DFT results

compound; symmetry; functional; result
intermetallic Ca3Al2Sn2; #71; r2SCAN meta-GGA; "ratio of absorption cross-section to particle volume for a small sphere suspended in water at wavelengths of 400 to 700 nm 12 μm²/μm³; ratio of absorption cross-section to particle volume for a small sphere suspended in water at wavelengths of 700 to 1350 nm 4.3 μm²/μm³"
HPbS; #14; r²SCAN+rVV10; "effective mass of holes in the b direction 0.20 m0; hole effective mass along c 0.23 m0; m_h* normal to the bc plane 19 m0"